{"compound": "CrAl3", "space_group": "No. 139", "system": "under uniaxial strain of -2% in the [001] direction", "method": "DFT (PBEsol)", "remark": "not the ground state", "density of states within about 0.2 eV of the Fermi energy [states/eV per atom]": 0.521, "spin polarisation in the vicinity of the Fermi level [%]": 20.68, "maximum site-projected spin moment [μ_B]": 2.056, "spin-orbit-induced magnetic anisotropy energy (positive for an easy axis) [meV/atom]": 0.008, "magnetocrystalline anisotropy energy density (positive for an easy axis) [MJ/m³]": 0.088, "orbital moment of the most magnetic element [μ_B]": -0.006}
{"compound": "UCoGa5", "space_group": "P4/mmm", "system": "+0.5% biaxial strain in the (001) plane", "method": "DFT (r2SCAN)", "out-of-plane strain normal to (001) [%]": -0.344}